At the r2SCAN level, Fe₇Ni₂ in No. 164 shows a net magnetic moment μ of 2.38 μB per atom.
At the EAM (force field) level, TaPtNi₂ in No. 123 (remark: without LO-TO splitting) shows a highest optical phonon frequency at Γ of 256 cm-1.
According to HSE06, BaTa₂S₆ in No. 12 has a volume of 27.0 A^3/atom.
At the PBEsol level, MnAuPd in I4mm (remark: not the ground state; without LO-TO splitting) shows a highest optical phonon frequency at Γ of 206 cm-1.
According to PET-OMAD-S (machine-learned potential), HfNb₃CN₂ in No. 44 has an enthalpy of formation of -1.15 eV atom⁻¹.
At the PBEsol level, LaMnRuP₂ in No. 22 shows an a-axis length of 5.647 angstrom, a lattice parameter b of 10.11 angstrom, a lattice parameter c of 16.94 angstrom, a volumetric mass density of 7.351 g/cc and a mean distance to the closest neighbouring atom of 2.415 angstrom.
According to r2SCAN, InAsO₄ in No. 14 has a CBM effective mass of 0.23 m_0.
At the TPSSh level, Ca4Ti3O10 in I4/mmm shows a theoretical lowest direct band-gap energy E_dir of 3.293 eV.
According to PBEsol, CrV₂NbN₄ in No. 119 (remark: doubtful) has a volume of 9.1 A^3/atom.
According to CHGNet 0.3.0 (machine-learned potential), Pt₄MgGa₅ in No. 8 (-1% axial strain in the [001] direction) has a volume of 17.2 A^3/atom.
According to PET-MAD-S 1.6+D3(BJ) (machine-learned potential), CdAs₂S₄ in No. 166 has an enthalpy of formation of -0.33 eV atom⁻¹.
According to PBEsol, HfFe₂Al in No. 225 (uniaxial ε_[110] = +2%, ε⊥ = 0) has a net magnetic moment μ of 0.23 μB per atom.
At the r2SCAN level, KBiSTe in No. 160 (remark: doubtful) shows a directionally averaged hole effective mass (harmonic mean) of 2.205 m_0.
At the PBEsol level, Sc₃CoIn₂ in No. 123 shows an a-axis length of 3.153 angstrom, a lattice parameter c of 11.66 angstrom, a volumetric mass density of 6.066 g/cc, a mean distance to the closest neighbouring atom of 2.885 angstrom, a minimum first-shell coordination distance d_min of In of 3.083 angstrom and a maximum distance from In to its first-shell neighbors of 3.153 angstrom.
According to r2SCAN+SOC, Sc2AlSi2 in Immm has a D(E) averaged from about 0.2 eV below to about 0.2 eV above EF of 0.460 states/eV per atom.
According to GFN1-xTB (tight binding), B₃N₂As in No. 155 ((0001) biaxial strain, ε = -0.75%) (remark: doubtful: it relaxed to a cell whose proportions differ from the given one's by over 8%) has a volume of 11.9 A^3/atom.
According to AM05, Ba₂BiSbO₆ in No. 148 ((0001) biaxial strain, ε = -1%) has a theoretical lowest direct band-gap energy E_dir of 2.730 eV.
According to PBEsol, VTaSe₄ in No. 13 (remark: doubtful: the cells may be in different spin or electronic states, so their differences needn't come from the stated change) has a D(E) averaged from about 0.4 eV below to about 0.4 eV above EF of 0.623 states/eV per atom.
At the r2SCAN+D3(BJ) level, 1T-NbSe₂ (strained +1.5% in shear between [0001] and [112̄0]) shows a D(E) averaged from about 0.2 eV below to about 0.2 eV above EF of 0.591 states/eV per atom, a mean magnitude of the group velocity on the Fermi surface of 4.617 10⁵ m/s, a total energy per atom referenced to zero strain of 0.282 meV per atom and a shearing stress of 0.275 GPa.
According to PET-OMat-S (machine-learned potential), Ti₂Co₃Al in No. 123 has a volume of 12.8 A^3/atom.
According to PBEsol, CaLaRh4Ge4 in P4/mmm has a stiffness matrix element C33 of 179.0 GPa, a stiffness matrix element C44 of 66.07 GPa, a VRH Poisson's ratio of 0.274, a vL (polycrystal) of 5.096 km s⁻¹, an isotropic aggregate VS of 2.843 km s⁻¹ and a Debye characteristic temperature from elastic data of 360.4 K.
At the PBEsol level, HfGeO₄ in No. 65 (remark: without LO-TO splitting) shows a highest optical phonon frequency at Γ of 800 cm-1.
At the LAK level, Ba₂SrInO in No. 123 shows a theoretical band-gap energy of 0.00 eV.
At the MS2 level, MoCr₂Ge in No. 40 (remark: doubtful: it includes the strain energy of another functional's geometry) shows an enthalpy of formation of -0.02 eV atom⁻¹.
At the AM05 level, RbMg₄Sb₃ in No. 123 (-1% axial strain in the [001] direction) shows a directionally averaged hole effective mass (harmonic mean) of 0.532 m_0, a total energy per atom referenced to zero strain of 0.282 meV per atom and an axial stress under uniaxial loading (tensile positive) of -0.282 GPa.
According to PBEsol, Ga₄Al₃PAs₆ in No. 160 (in the unit cell of In₄Al₃PAs₆) (remark: doubtful: the gap is so narrow that the bands may be crossed or inverted) has a theoretical band-gap energy of 0.10 eV.
At the LDA level, AlBAs₂ in No. 8 shows a theoretical band-gap energy of 0.40 eV.
At the HSE06 level, Sr₄Al₅Sn in No. 38 (in the unit cell of Sr₄Al₅Ga) shows a theoretical band-gap energy of 0.00 eV.
According to PBEsol, UAuCu₄ in No. 216 (+2.4% axial strain in the [001] direction) (remark: not the ground state) has a theoretical band-gap energy of 0.00 eV. In experiments on unstrained UAuCu4 (AuBe5 type, F-43m), the band gap is 0 eV (a metal, no gap).
At the PBEsol level, Ga₃Cu₃SeS₅ in No. 157 shows a D(E) averaged from about 0.4 eV below to about 0.4 eV above EF of 0.212 states/eV per atom.
At the PBEsol level, Au₂GeSe₃ in No. 157 shows a volumetric mass density of 7.647 g/cc, a mean distance to the closest neighbouring atom of 2.498 angstrom, an a-axis length of 7.248 angstrom, a lattice parameter c of 6.716 angstrom and a minimum nearest-neighbour distance for Au of 2.486 angstrom.
At the r2SCAN level, CaCu₂Se₂ in No. 164 shows a volumetric mass density of 5.516 g/cc, a mean distance to the closest neighbouring atom of 2.575 angstrom, an a-axis length of 4.080 angstrom, a lattice parameter c of 6.787 angstrom and an average of the 7 shortest interatomic distances from the Cu site of 2.662 angstrom.